Computed values

We ran SOGGA on BeNaAgSiSe4 (I-4) (I-4 order with 33% unlike pairs) (remark: doubtful: it includes the strain energy of another functional's geometry) and found that its ΔE relative to the I-4 ordered structure (100% unlike pairs) is 82.92 meV atom⁻¹.
We ran PET-MAD-S 1.6 (machine-learned potential) on CaAgAsS<sub>4</sub> (C2) (remark: doubtful: the cells may differ in a second way, such as a distortion that only some of them made, so their differences needn't come from the stated change) and found that its ΔE relative to the I-4 ordered structure (100% unlike pairs) is -30.88 meV atom⁻¹.
We ran LDA on CsRbOsO4 (C2) (remark: doubtful: it includes the strain energy of another functional's geometry) and found that its ΔE relative to the I-4 ordered structure (100% unlike pairs) is -0.326 meV atom⁻¹.
When KGaGeO<sub>4</sub> (C2) is calculated with LDA (remark: doubtful: it includes the strain energy of another functional's geometry), the ΔE relative to the I-4 ordered structure (100% unlike pairs) is 26.97 meV atom⁻¹.
We ran MS-PBEl on K<sub>2</sub>InGaTe<sub>4</sub> (C2) (remark: doubtful: it includes the strain energy of another functional's geometry) and found that its ΔE relative to the I-4 ordered structure (100% unlike pairs) is -2.849 meV atom⁻¹.
We ran PBEsol on NaAlSiO<sub>4</sub> (I-4) (I-4-type order, 33% pairs of dissimilar atoms) and found that its ΔE relative to the I-4 ordered structure (100% unlike pairs) is 87.94 meV atom⁻¹.
We ran MS1 on LiBGeS4 (I-4) (I-4 order with 78% unlike pairs) (remark: doubtful: it includes the strain energy of another functional's geometry) and found that its ΔE relative to the I-4 ordered structure (100% unlike pairs) is 35.93 meV atom⁻¹.